Computed values

r²SCAN+rVV10 predicts that In3Te (Imma) has a real part of the dielectric function at 633 nm of -2.5 and an imaginary part of the dielectric function at 633 nm of 31.
r²SCAN+rVV10 predicts that In2CuAgSe4 (I-42m) has an EFG tensor eigenvalue V_zz for In of 1.17 ×10²¹ V/m², an EFG asymmetry parameter η at the In site of 0.00, an absolute value of eQV_zz/h at the indium nucleus of 21.8 MHz, a frequency of the uppermost In NQR line of 3.63 MHz, an EFG tensor eigenvalue V_zz for Se of -16.8 ×10²¹ V/m² and an EFG asymmetry parameter η at the Se site of 0.66.